[HSE06] trigonal AsS3 (space group P321): theoretical smallest direct gap = 3.29 eV, theoretical band gap including spin-orbit coupling = 2.77 eV
[r²SCAN] rhombohedral YAg4Sn3Te8 (space group R-3m): G-modulus = 22 GPa, elastic modulus = 59 GPa
[r²SCAN] orthorhombic Re3RuC2 (space group Pmn2_1): ΔEf = 0.01 eV per atom
[PBEsol] Ta3Re2 (space group I4/mmm): crystal density = 18.68 g/cm3, decomposition energy (negative if stable) = -7 meV/atom, density of states at the Fermi level = 0.25 per eV per atom
[r²SCAN+rVV10] trigonal Co20TaSe42 (space group P-3): magnetization M = 0.00 μB/atom
[PBEsol] trigonal Rh2In3 (space group P-3m1): crystal density = 9.69 g/cm3, decomposition energy (negative if stable) = 28 meV/atom, density of states at the Fermi level = 0.67 per eV per atom
[r²SCAN] monoclinic Nb2Ag2Hg7Pb5S4 (space group Pm): cell volume per atom = 24.6 A^3/atom
[r²SCAN] rhombohedral NaGaGeO4 (space group R3): ΔEf = -1.98 eV per atom
[r²SCAN] tetragonal Li2BeSiSe4 (space group I-4): electron density-of-states effective mass = 0.42 m0, DOS effective mass md* for holes = 0.69 m0, minimum energy separation to the next conduction band for states near the CBM = 0.55 eV, m*e along the lightest axis = 0.43 m0, effective electron mass mn* in the direction of largest mass = 0.44 m0, splitting between the spin-up and spin-down conduction band minima = 0.00 eV
[r²SCAN+U] orthorhombic SrCa3Mn8O16 (space group Pmn2_1): cell volume per atom = 11.1 A^3/atom
[r²SCAN] tetragonal Zr6Os4Hg3 (space group I4/mmm): magnetization M = 0.00 μB/atom
[r²SCAN+rVV10, against HSE06's band edges] B4As3S4 (space group P312), interstitial H: donor level below the CBM = 1.08 eV, acceptor ionization energy ΔEA from the valence band edge = 1.25 eV, deepest defect energy level (above the VBM or below the CBM, whichever is closer) = 1.00 eV, defect formation energy of interstitial hydrogen in the +1 charge state for EF at the top of the valence band = 0.88 eV